When an isolated neutral Mg–Rb atom pair (in the lowest electronic state located) is calculated with scalar-relativistic r2SCAN, the highest occupied orbital energy (3 Å apart) is -2.42 eV, the highest occupied orbital energy (3.25 Å apart) is -2.44 eV and the highest occupied orbital energy (3.5 Å apart) is -2.47 eV.
When an isolated pair of neutral Ni and Br atoms (lowest electronic state found) is calculated with scalar-relativistic r2SCAN, the highest occupied orbital energy (2 Å apart) is -5.55 eV.
When an isolated pair of neutral He and Ti atoms (lowest electronic state found) is calculated with scalar-relativistic r2SCAN, the highest occupied orbital energy (0.6 Å apart) is -4.34 eV, the highest occupied orbital energy (0.7 Å apart) is -4.33 eV, the highest occupied orbital energy (0.8 Å apart) is -4.23 eV, the highest occupied orbital energy (0.9 Å apart) is -4.12 eV, the highest occupied orbital energy (1 Å apart) is -4.02 eV and the highest occupied orbital energy (1.1 Å apart) is -2.52 eV.
When an isolated pair of neutral Ru and Ba atoms (lowest electronic state found) is calculated with scalar-relativistic r2SCAN, the highest occupied orbital energy (1.4 Å apart) is -5.15 eV, the highest occupied orbital energy (1.5 Å apart) is -4.34 eV, the highest occupied orbital energy (1.6 Å apart) is -3.73 eV, the highest occupied orbital energy (1.8 Å apart) is -2.89 eV, the highest occupied orbital energy (2 Å apart) is -2.36 eV and the highest occupied orbital energy (2.2 Å apart) is -3.12 eV.
When an isolated neutral Sr–Bi atom pair (in the lowest electronic state located) is calculated with scalar-relativistic r2SCAN, the highest occupied orbital energy (2.4 Å apart) is -3.60 eV, the highest occupied orbital energy (2.6 Å apart) is -3.70 eV and the highest occupied orbital energy (2.8 Å apart) is -3.48 eV.
We ran scalar-relativistic r2SCAN on an isolated pair of neutral Os and Au atoms (lowest electronic state found) and found that its highest occupied orbital energy (1 Å apart) is -5.32 eV, its highest occupied orbital energy (1.1 Å apart) is -5.34 eV, its highest occupied orbital energy (1.2 Å apart) is -4.98 eV, its highest occupied orbital energy (1.3 Å apart) is -4.60 eV, its highest occupied orbital energy (1.4 Å apart) is -4.36 eV and its highest occupied orbital energy (1.5 Å apart) is -4.23 eV.
When an isolated neutral S–W atom pair (in the lowest electronic state located) is calculated with scalar-relativistic r2SCAN, the highest occupied orbital energy (0.25 Å apart) is -4.57 eV, the highest occupied orbital energy (0.3 Å apart) is -3.40 eV, the highest occupied orbital energy (0.35 Å apart) is -3.96 eV, the highest occupied orbital energy (0.4 Å apart) is -3.46 eV, the highest occupied orbital energy (0.45 Å apart) is -4.40 eV and the highest occupied orbital energy (0.5 Å apart) is -4.33 eV.
We ran scalar-relativistic r2SCAN on an isolated pair of neutral Ti and Rh atoms (lowest electronic state found) and found that its highest occupied orbital energy (0.6 Å apart) is -3.10 eV, its highest occupied orbital energy (0.7 Å apart) is -2.81 eV, its highest occupied orbital energy (0.8 Å apart) is -2.83 eV, its highest occupied orbital energy (0.9 Å apart) is -2.99 eV, its highest occupied orbital energy (1 Å apart) is -3.13 eV and its highest occupied orbital energy (1.1 Å apart) is -3.19 eV.
When an isolated neutral V–Rb atom pair (in the lowest electronic state located) is calculated with scalar-relativistic r2SCAN, the highest occupied orbital energy (2 Å apart) is -2.28 eV, the highest occupied orbital energy (2.2 Å apart) is -2.23 eV, the highest occupied orbital energy (2.4 Å apart) is -1.96 eV, the highest occupied orbital energy (2.6 Å apart) is -2.90 eV and the highest occupied orbital energy (2.8 Å apart) is -2.77 eV.
We ran scalar-relativistic r2SCAN on an isolated neutral Xe–Hg atom pair (in the lowest electronic state located) and found that its highest occupied orbital energy (2.6 Å apart) is -5.57 eV, its highest occupied orbital energy (2.8 Å apart) is -5.94 eV, its highest occupied orbital energy (3 Å apart) is -6.24 eV, its highest occupied orbital energy (3.25 Å apart) is -6.52 eV, its highest occupied orbital energy (3.5 Å apart) is -6.72 eV and its highest occupied orbital energy (3.75 Å apart) is -6.84 eV.
We ran scalar-relativistic r2SCAN on an isolated neutral B–Ga atom pair (in the lowest electronic state located) and found that its highest occupied orbital energy (1.4 Å apart) is -5.84 eV, its highest occupied orbital energy (1.5 Å apart) is -5.98 eV, its highest occupied orbital energy (1.6 Å apart) is -5.87 eV and its highest occupied orbital energy (1.8 Å apart) is -5.45 eV.
We ran scalar-relativistic r2SCAN on an isolated neutral Te–Ta atom pair (in the lowest electronic state located) and found that its highest occupied orbital energy (0.9 Å apart) is -4.41 eV, its highest occupied orbital energy (1 Å apart) is -4.48 eV, its highest occupied orbital energy (1.1 Å apart) is -4.59 eV, its highest occupied orbital energy (1.2 Å apart) is -4.52 eV, its highest occupied orbital energy (1.3 Å apart) is -4.27 eV and its highest occupied orbital energy (1.4 Å apart) is -3.83 eV.
When an isolated neutral Mg–I atom pair (in the lowest electronic state located) is calculated with scalar-relativistic r2SCAN, the highest occupied orbital energy (0.2 Å apart) is -3.00 eV, the highest occupied orbital energy (0.25 Å apart) is -3.97 eV, the highest occupied orbital energy (0.3 Å apart) is -4.85 eV, the highest occupied orbital energy (0.35 Å apart) is -1.29 eV, the highest occupied orbital energy (0.4 Å apart) is -1.77 eV and the highest occupied orbital energy (0.45 Å apart) is -2.08 eV.
We ran scalar-relativistic r2SCAN on an isolated neutral S–Ca atom pair (in the lowest electronic state located) and found that its highest occupied orbital energy (0.15 Å apart) is -5.25 eV, its highest occupied orbital energy (0.2 Å apart) is -4.81 eV, its highest occupied orbital energy (0.25 Å apart) is -4.06 eV, its highest occupied orbital energy (0.3 Å apart) is -3.08 eV, its highest occupied orbital energy (0.35 Å apart) is -2.07 eV and its highest occupied orbital energy (0.4 Å apart) is -2.18 eV.
When an isolated neutral Li–Ru atom pair (in the lowest electronic state located) is calculated with scalar-relativistic r2SCAN, the highest occupied orbital energy (0.8 Å apart) is -5.27 eV, the highest occupied orbital energy (0.9 Å apart) is -5.03 eV, the highest occupied orbital energy (1 Å apart) is -4.76 eV, the highest occupied orbital energy (1.1 Å apart) is -4.50 eV, the highest occupied orbital energy (1.2 Å apart) is -4.24 eV and the highest occupied orbital energy (1.3 Å apart) is -4.02 eV.
We ran scalar-relativistic r2SCAN on an isolated neutral Ti–Hf atom pair (in the lowest electronic state located) and found that its highest occupied orbital energy (0.3 Å apart) is -5.53 eV, its highest occupied orbital energy (0.35 Å apart) is -6.42 eV, its highest occupied orbital energy (0.4 Å apart) is -6.16 eV, its highest occupied orbital energy (0.45 Å apart) is -6.06 eV, its highest occupied orbital energy (0.5 Å apart) is -5.91 eV and its highest occupied orbital energy (0.6 Å apart) is -5.68 eV.
We ran scalar-relativistic r2SCAN on an isolated pair of neutral Ca and Rh atoms (lowest electronic state found) and found that its highest occupied orbital energy (0.25 Å apart) is -6.82 eV, its highest occupied orbital energy (0.3 Å apart) is -6.52 eV, its highest occupied orbital energy (0.35 Å apart) is -6.44 eV, its highest occupied orbital energy (0.4 Å apart) is -4.93 eV, its highest occupied orbital energy (0.45 Å apart) is -2.97 eV and its highest occupied orbital energy (0.5 Å apart) is -1.73 eV.
We ran scalar-relativistic r2SCAN on an isolated pair of neutral Na and Re atoms (lowest electronic state found) and found that its highest occupied orbital energy (1.2 Å apart) is -3.07 eV, its highest occupied orbital energy (1.3 Å apart) is -3.01 eV, its highest occupied orbital energy (1.4 Å apart) is -3.31 eV, its highest occupied orbital energy (1.5 Å apart) is -3.57 eV, its highest occupied orbital energy (1.6 Å apart) is -3.74 eV and its highest occupied orbital energy (1.8 Å apart) is -3.42 eV.
When an isolated neutral H–Ti atom pair (in the lowest electronic state located) is calculated with scalar-relativistic r2SCAN, the highest occupied orbital energy (0.25 Å apart) is -3.32 eV, the highest occupied orbital energy (0.3 Å apart) is -3.29 eV, the highest occupied orbital energy (0.35 Å apart) is -3.29 eV, the highest occupied orbital energy (0.4 Å apart) is -3.28 eV, the highest occupied orbital energy (0.45 Å apart) is -3.23 eV and the highest occupied orbital energy (0.5 Å apart) is -3.13 eV.
We ran scalar-relativistic r2SCAN on an isolated pair of neutral Cu and Ta atoms (lowest electronic state found) and found that its highest occupied orbital energy (0.35 Å apart) is -5.44 eV, its highest occupied orbital energy (0.4 Å apart) is -7.12 eV, its highest occupied orbital energy (0.45 Å apart) is -5.86 eV, its highest occupied orbital energy (0.5 Å apart) is -5.27 eV, its highest occupied orbital energy (0.6 Å apart) is -4.36 eV and its highest occupied orbital energy (0.7 Å apart) is -4.94 eV.
We ran scalar-relativistic r2SCAN on an isolated neutral S–I atom pair (in the lowest electronic state located) and found that its highest occupied orbital energy (1.2 Å apart) is -3.58 eV, its highest occupied orbital energy (1.3 Å apart) is -3.71 eV, its highest occupied orbital energy (1.4 Å apart) is -3.88 eV, its highest occupied orbital energy (1.5 Å apart) is -4.08 eV, its highest occupied orbital energy (1.6 Å apart) is -4.30 eV and its highest occupied orbital energy (1.8 Å apart) is -4.75 eV.
When an isolated neutral Al–Sr atom pair (in the lowest electronic state located) is calculated with scalar-relativistic r2SCAN, the highest occupied orbital energy (0.5 Å apart) is -2.24 eV, the highest occupied orbital energy (0.6 Å apart) is -3.99 eV, the highest occupied orbital energy (0.7 Å apart) is -3.57 eV, the highest occupied orbital energy (0.8 Å apart) is -3.41 eV, the highest occupied orbital energy (0.9 Å apart) is -3.38 eV and the highest occupied orbital energy (1 Å apart) is -3.59 eV.
When an isolated neutral Li–Tl atom pair (in the lowest electronic state located) is calculated with scalar-relativistic r2SCAN, the highest occupied orbital energy (1.5 Å apart) is -3.78 eV, the highest occupied orbital energy (1.6 Å apart) is -3.68 eV, the highest occupied orbital energy (1.8 Å apart) is -3.51 eV, the highest occupied orbital energy (2 Å apart) is -3.44 eV, the highest occupied orbital energy (2.2 Å apart) is -3.22 eV and the highest occupied orbital energy (2.4 Å apart) is -3.06 eV.
When an isolated pair of neutral Zr and Ta atoms (lowest electronic state found) is calculated with scalar-relativistic r2SCAN, the highest occupied orbital energy (0.8 Å apart) is -5.09 eV, the highest occupied orbital energy (0.9 Å apart) is -5.40 eV, the highest occupied orbital energy (1 Å apart) is -4.65 eV, the highest occupied orbital energy (1.1 Å apart) is -4.38 eV, the highest occupied orbital energy (1.2 Å apart) is -4.27 eV and the highest occupied orbital energy (1.3 Å apart) is -4.10 eV.